Computed values

| Formula | Case | Method | Remark | min E_seg vs. interstitial solute in bulk Rh (E_seg < 0: segregation favored) [eV] |
|---|---|---|---|---|
| O at the Σ11 (113)[1-10] symmetric tilt grain boundary in fcc Rh | one solute atom per 0.84 nm² | DFT-PBEsol | the same calculation in r2SCAN missed its lab check | -0.71 |